Calculated properties

We ran HSE03 on Ni2CuAl5 in Imm2 and found that its average volume per atom is 13.3 Å^3/atom.
We ran MACE-MPA-0 (machine-learned potential) on ordered AlAs0.375Sb0.625 in R3m, #160 and found that its average volume per atom is 27.3 Å^3/atom.
We ran r²SCAN on Ag2InSeS2 in Cc, #9 (+2% biaxial strain in the (001) plane) and found that its average volume per atom is 25.4 Å^3/atom.
When Te2PtS6 in C2/m (-0.75% uniaxial strain along [010]) is calculated with r²SCAN+D3(BJ), the average volume per atom is 23.7 Å^3/atom.
When C12H8N2Te4 in P-1, #2 (at 2 GPa) is calculated with r²SCAN+D3(BJ), the average volume per atom is 11.8 Å^3/atom.
We ran r²SCAN+D3(BJ) on CBrN in I4mm, #107 (remark: doubtful) and found that its average volume per atom is 26.1 Å^3/atom.
When AgCuZnSnSe4 in C2, #5 (I-4 order) is calculated with HSE06, the average volume per atom is 25.0 Å^3/atom.
We ran LDA on Ca2PdCuP2 in P-6m2 (-1% biaxial strain in the (0001) plane) and found that its average volume per atom is 18.0 Å^3/atom.
When PbHgZn2Se4 in P3m1, #156 is calculated with vdW-DF-cx, the average volume per atom is 28.3 Å^3/atom.
When K3ClBr2 in P-3m1, #164 is calculated with MACE-MPA-0+D3(BJ) (machine-learned potential), the average volume per atom is 33.9 Å^3/atom.
When CuSbTe2 in Amm2, #38 is calculated with PBEsol, the average volume per atom is 24.3 Å^3/atom.
We ran PBEsol on Cd6Se5Te in P-3m1, #164 and found that its average volume per atom is 23.1 Å^3/atom.